Simulation summary

- Mg2Co3Ga (space group R-3m), Rh substituting for Co, 1 in 12: PBEsol a-axis length 4.890 angstrom, unit cell dimension c 11.81 angstrom, average distance from the dopant site to its 6 nearest neighbors 2.531 angstrom, volumetric strain based on volume per atom 1.386 %
- Y₃SbO₇ (space group Cmcm), scandium on the yttrium site (Sc_Y) (8-fold site), 1 in 12: HSE06 a-axis length 7.445 angstrom, b 10.45 angstrom, unit cell dimension c 7.388 angstrom, average distance from the dopant site to its 8 nearest neighbors 2.459 angstrom, volumetric strain based on volume per atom -0.487 %
- B₇N₅P₂ (space group R3m), silicon on the boron site (Si_B) (site 5 of 7), 3.57% Si: PBEsol a-axis length 2.692 angstrom, unit cell dimension c 49.34 angstrom, mean separation between the doped site and its nearest neighbour (NN) 1.778 angstrom, volumetric strain based on volume per atom 0.535 %
- beta-CuCNS (space group R3m), hafnium on the copper site (Hf_Cu), 1 in 8: HSE06 a-axis length 3.889 angstrom, unit cell dimension c 16.68 angstrom, mean separation between the doped site and its nearest neighbour (NN) 2.055 angstrom, volumetric strain based on volume per atom 1.624 %
- Sc₂ZrNi₄Si₄ (space group Immm), lead on the silicon site (Pb_Si) (6-fold site), 1 in 16: r2SCAN a-axis length 3.859 angstrom, b 6.442 angstrom, unit cell dimension c 12.70 angstrom, average distance from the dopant site to its 6 nearest neighbors 2.571 angstrom, volumetric strain based on volume per atom 2.297 %
- ThIr2Ge2 (space group P4/nmm): r2SCAN a-axis length 4.254 angstrom, unit cell dimension c 10.14 angstrom
- Y₄CS₃ (space group I4/mmm): r2SCAN a-axis length 5.442 angstrom, unit cell dimension c 10.90 angstrom
- SrAg₄Zn (space group P6̄m2), palladium on the silver site (Pd_Ag) (8-fold site), 1 in 24: r2SCAN a-axis length 5.760 angstrom, unit cell dimension c 4.378 angstrom, average distance from the dopant site to its 8 nearest neighbors 2.781 angstrom, volumetric strain based on volume per atom -0.550 %
- PdCuIn₄ (space group I422), gold on the palladium site (Au_Pd), 12.5% Au: r2SCAN a-axis length 6.672 angstrom, unit cell dimension c 5.393 angstrom, average distance from the dopant site to its 10 nearest neighbors 2.863 angstrom, volumetric strain based on volume per atom 0.565 %
- RuCoCu (space group P3̄m1): PBEsol a-axis length 2.575 angstrom, unit cell dimension c 12.42 angstrom, mass density 10.41 g cm⁻³, mean nearest-neighbor separation 2.497 angstrom, shortest interatomic contact 2.458 angstrom
- TiPdNi₄ (space group F4̄3m), gold on the palladium site (Au_Pd), 1 in 4: r2SCAN a-axis length 6.605 angstrom, average distance from the dopant site to its 16 nearest neighbors 2.784 angstrom, volumetric strain based on volume per atom 0.604 %
- Zr4VN4 (space group I4/m): r2SCAN a-axis length 7.013 angstrom, unit cell dimension c 4.608 angstrom, mass density 6.915 g cm⁻³, mean nearest-neighbor separation 2.172 angstrom, shortest interatomic contact 2.158 angstrom
- Ti₃Ru (space group P4/mmm), magnesium on the titanium site (Mg_Ti) (14-fold site), 1 in 24: r2SCAN a-axis length 3.079 angstrom, unit cell dimension c 6.702 angstrom, average distance from the dopant site to its 14 nearest neighbors 3.051 angstrom, volumetric strain based on volume per atom 0.733 %
- BaAlGeF (space group P4/nmm): r2SCAN a-axis length 4.234 angstrom, unit cell dimension c 9.859 angstrom
- Sr3Cd2P4 (space group C2/m): r2SCAN a-axis length 16.07 angstrom, b 4.366 angstrom, unit cell dimension c 6.902 angstrom
- MgB7 (space group C2/m), Cd substituting for B (site 2 of 5), 1 in 56: r2SCAN a-axis length 10.15 angstrom, b 10.56 angstrom, unit cell dimension c 6.093 angstrom, average distance from the dopant site to its 3 nearest neighbors 2.110 angstrom, volumetric strain based on volume per atom 3.921 %
- Sr2ScIr4Ge3 (space group P-4m2), Sb substituting for Ge (4-fold site), 1 in 12: r2SCAN a-axis length 4.198 angstrom, unit cell dimension c 11.03 angstrom, average distance from the dopant site to its 4 nearest neighbors 2.840 angstrom, volumetric strain based on volume per atom 0.586 %
- Ti₂Fe₂Rh₂GaAl (space group P4̄m2), tantalum on the titanium site (Ta_Ti) (site 2 of 2), 1 in 8: r2SCAN a-axis length 4.201 angstrom, unit cell dimension c 5.942 angstrom, average distance from the dopant site to its 8 nearest neighbors 2.576 angstrom, volumetric strain based on volume per atom 0.804 %
- BaPtAl2 (space group Cmcm): r2SCAN a-axis length 4.282 angstrom, b 12.44 angstrom, unit cell dimension c 7.350 angstrom, mass density 6.554 g cm⁻³, mean nearest-neighbor separation 2.728 angstrom, shortest interatomic contact 2.546 angstrom
- Pt₂ZnGa₂ (space group P3̄m1), silver on the platinum site (Ag_Pt), 16.7% Ag: r2SCAN a-axis length 4.283 angstrom, unit cell dimension c 5.175 angstrom, average distance from the dopant site to its 11 nearest neighbors 2.781 angstrom, volumetric strain based on volume per atom 1.772 %
- TaWReS₆, 2D sheet: r2SCAN a-axis length 3.205 angstrom, b 16.62 angstrom, thickness d from the bottommost to the topmost atom 3.171 angstrom
- LaRu₂GeSi (space group I4mm): r2SCAN a-axis length 4.263 angstrom, unit cell dimension c 10.08 angstrom, mass density 8.008 g cm⁻³, mean nearest-neighbor separation 2.563 angstrom, shortest interatomic contact 2.367 angstrom
- PdCu₂Sn₂ (space group P6̄m2), lithium on the palladium site (Li_Pd), 1 in 6: r2SCAN a-axis length 4.422 angstrom, unit cell dimension c 5.262 angstrom, average distance from the dopant site to its 11 nearest neighbors 2.701 angstrom, volumetric strain based on volume per atom -0.990 %
- TaPd₂Au (space group Fmmm): r2SCAN a-axis length 5.601 angstrom, b 5.602 angstrom, unit cell dimension c 8.052 angstrom, mass density 15.53 g cm⁻³, mean nearest-neighbor separation 2.801 angstrom, mean bond length at the Pd site for 12-fold coordination 2.816 angstrom
- Sc₆Au₅Ga (space group Cmmm): r2SCAN a-axis length 4.740 angstrom, b 14.35 angstrom, unit cell dimension c 6.818 angstrom, mass density 9.485 g cm⁻³, mean nearest-neighbor separation 2.857 angstrom, shortest interatomic contact 2.804 angstrom
- Ag₄Zn (space group C2/m), copper on the zinc site (Cu_Zn), 1 in 7: r2SCAN a-axis length 4.868 angstrom, b 14.59 angstrom, unit cell dimension c 2.903 angstrom, average distance from the dopant site to its 12 nearest neighbors 2.817 angstrom, volumetric strain based on volume per atom -0.335 %
- Ba₂UCuO₆ (space group I4/m), hydrogen on the oxygen site (H_O) (4-fold site), 1 in 18: PBEsol a-axis length 5.721 angstrom, unit cell dimension c 8.941 angstrom, average distance from the dopant site to its 2 nearest neighbors 2.000 angstrom, volumetric strain based on volume per atom 0.590 %
- Ni₂AgIn₂, (112̄0) surface slab, about 9 Å thick: PBEsol a-axis length 5.241 angstrom, b 7.413 angstrom, mean nearest-neighbor separation 2.555 angstrom, thickness d from the bottommost to the topmost atom 6.853 angstrom
- ZnNiGaO₄ (space group Imma): r2SCAN a-axis length 5.910 angstrom, b 5.919 angstrom, unit cell dimension c 8.036 angstrom
- CoS₂Cl₂ (space group C2/m): r2SCAN a-axis length 5.873 angstrom, b 10.13 angstrom, unit cell dimension c 7.434 angstrom
- InGa₃TeSe₃ (space group P1): r2SCAN+D3(BJ) a-axis length 3.887 angstrom, b 6.744 angstrom, unit cell dimension c 8.680 angstrom
- SrCa2Al (space group P4/mmm): r2SCAN a-axis length 3.835 angstrom, unit cell dimension c 10.06 angstrom